{"compound": "Rb2AgAmBr6", "space_group": "C2/m", "method": "r2SCAN+rVV10", "electron mass (at 16° from a) [m_e]": 2.1, "electron mass (along b) [m_e]": 5.1, "electron mass (at 16° from the normal to the ab plane) [m_e]": 12}
{"compound": "orthorhombic MgTiZn₄", "space_group": "Pmmm", "method": "r2SCAN", "formation energy [eV/atom]": -0.18}
{"compound": "Rb2TlNpO6", "space_group": "I4/mmm", "method": "r2SCAN shifted to the HSE06 gap+SOC", "refractive index at 589 nm (across c)": 2.11, "refractive index at 589 nm (along c)": 2.19}
{"compound": "orthorhombic CsRbPdSe₂", "space_group": "Imm2", "method": "r2SCAN+rVV10", "mean Bader basin volume (Cs) [Å³]": 35.0, "mean Bader basin volume (Rb) [Å³]": 28.5, "mean Bader basin volume (Pd) [Å³]": 22.7, "mean Bader basin volume (Se) [Å³]": 32.9}